First-principles data

We ran r²SCAN on Ni at the Si position (Ni_Si) in zirconium disilicide (Cmcm) (lowest-energy inequivalent site) and found that its partial charge on nickel from Bader analysis is -1.05 e, its magnetic moment on the Ni atom is 0 Bohr magnetons, its relaxation volume ΔV_rel is -1.1 Å3, its shortest Ni-Si interatomic distance is 2.21 Å and its shortest Ni-Zr interatomic distance is 2.75 Å. We ran G0W0@ωB97X-D3(BJ)//ωB97X-D3(BJ) on gaseous MoF3(NH2) (name: amidotrifluoromolybdenum) (remark: not checked against measurements) and found that its electron binding energy of occupied level 13, numbered downward from the highest with degenerate levels taken together is 27.2 eV, its electron binding energy of occupied level 14, numbered downward from the highest with degenerate levels taken together is 35.5 eV and its electron binding energy of occupied level 15, numbered downward from the highest with degenerate levels taken together is 36.0 eV. We ran r2SCAN+rVV10 on manganese cluster (n = 3) on a bare WC(0001) substrate with an tungsten-terminated surface (most stable of the structures adsorbed flat) and found that its shortest intracluster Mn–Mn distance is 2.70 Å, its nearest-neighbor distance to a surface W atom is 2.68 Å, its cluster net charge from Bader analysis is 0.48 e, its sum of the Hirshfeld spin moments of the cluster atoms is 12.3 Bohr magnetons and its adhesion energy relative to the free cluster frozen in its supported geometry (positive = bound) is 8.06 eV. We ran DD-PBE0 on HSE06 geometries on Ti at the Hf position (Ti_Hf) in hafnia (Pca21) (charge +2, spin 1, about C1 symmetry, nucleus: Hf with 7 O at 2.10 to 2.22 Å, 3.26 Å from the atom with the most spin) (remark: hardly checked against measurements for such a metal; a lower, rearranged state exists; the electron may be partly the host's own; the isotropic part lacks core polarization) and found that its isotropic hyperfine coupling constant of ¹⁷⁷Hf is -6.83 MHz and its ¹⁷⁷Hf anisotropic hyperfine parameter b (A∥ = a + 2b) is -0.27 MHz. When Si dangling bond (two Si and one O back bonds) near the interface of HfO2 on Si(001) with a SiO2 interlayer (0.6 Å into the Si from interface 1, the upper (001) face of Si against SiO2, total charge 0, reaction: Si• + HCl → Si-Cl + H) is calculated with HSE (remark: one path at one site in one model; not checked against measurements), the asymptotic reaction energy (separated reactants to separated products) is 0.74 eV. We ran HSE on the vacancy-W pair (V_Ga–W_In) in IGZO (P2/m) (Ga and Zn ordered in rows, charge -1, spin 1/2, on the In site with 6 O at a mean 2.19 Å, about C1 symmetry, nucleus: W with 6 O at 1.80 to 2.10 Å, part of the defect and with the most spin) (remark: transition-metal guests' couplings missed their lab check; sensitive to the k-mesh; much of the isotropic part may be the PAW potential's error; the PAW potential made test molecules' isotropic parts too large; the orbital term is left out, and may be large; the isotropic part lacks core polarization; in a test radical the isotropic part was over 25% off the all-electron value) and found that its ¹⁸³W hyperfine tensor principal value of smallest magnitude is -75.5 MHz, its ¹⁸³W hyperfine tensor principal value of intermediate magnitude is -83.8 MHz and its largest-magnitude principal value of the ¹⁸³W hyperfine tensor is -183 MHz. When a free-standing (111) film of 3 cation layers cut from polar orthorhombic (Pca21) ZrO2 (polar axis c, with 4 H2O taken up on each face and 1 × (H⁺ taken off on the positive face and H⁺ added on the negative face) per 46 Å² cell) is calculated with r2SCAN+rVV10 (remark: not checked against measurements), the interlayer relaxation between cation layers 2 and 3 relative to the bulk (numbered from the positive polar surface) is -0.5 %. We ran LAK ΔSCF on r2SCAN geometries on an O atom (neighbours Zn at 1.90 Å (which has 4 O), Zn at 1.92 Å (4 O), Zn at 1.96 Å (4 O), Zn at 2.16 Å (4 O); 3.8 Å from the defect) at an O vacancy holding one H (charge -1; as H on metal; the missing O was bonded to 2 In and 2 Zn; nearest metals Zn at 1.9 Å, In at 1.9 Å, Zn at 2.4 Å, In at 2.6 Å and Zn at 3.0 Å) in amorphous In-Zn mixed oxide with a molar In-to-Zn ratio of 1:2 (remark: not checked against measurements; a learned potential made the glass; it may ionize in a larger cell; metals trap two of the electrons, and in HSE06 such forms are almost never as stable as charge +1; without the cell's charged background, about 0.2 eV higher per unit of positive charge) and found that its core-electron binding energy shift ΔCEBE of O 1s from the O mean in the defect-free film is 0.03 eV. We ran CCSD(T) with measured sublimation enthalpies and rev-vdW-DF2's formation energy of the solid on the reaction 5 MoO2Cl2(g) + 18 SiH3N(CH3)2(g) → Mo5Si3(s) + 18 HN(CH3)2(g) + 5 SiCl2(g) + 10 SiO(g) + 18 H2(g) and found that its 298 K reaction enthalpy is 11.44 eV. We ran RPBE//rev-vdW-DF2 on the reaction AlH3(N(CH3)3)* → AlH3* + N(CH3)3* on Ru(0001) precovered with 13.8 Al per nm² (1.02 nm² cell) (remark: an adsorbed state may be short-lived; the surface itself rearranges; no saddle, as the path falls straight to the products) and found that its maximum energy along the proposed reaction path, relative to the adsorbed reactant is 0.21 eV. When the reaction O-H* + Si2Cl6 → O-Si(SiCl3)Cl2* + HCl (first ligand exchange; SiCl3 = trichlorosilyl) on hydroxylated rutile SnO2(110) (4.7 terminal OH nm⁻², 4.7 bridging OH nm⁻²) (cell cross-section 1.29 nm² parallel to the surface) is calculated with transition-state theory on rev-vdW-DF2//r2SCAN+rVV10 (remark: r2SCAN+rVV10 missed its lab check on barriers; a barrierless path may exist; sensitive to the slab's thickness), the log10 k_ads→TS (k in s⁻¹) at 300 °C is 7.9 and the log10 k_ads→TS (k in s⁻¹) at 400 °C is 8.5. When the recoil ejection of H2O from the surface of α-cristobalite SiO2(101) with 4.9 single silanols per nm², then modified (added HF: 1.2 per nm²) (kick along the outward normal to the group H2O as a whole, which has no covalent bonds to the surface and whose H lies 0.12 Å below the highest atom, 1.63 nm² cell at 0 K) is calculated with r2SCAN molecular dynamics (remark: not checked against measurements; may be off, as the trajectory didn't conserve energy well), the estimated residual outward kinetic energy of H2O after escape, for a recoil energy of 0.8522 eV is 0.02 eV.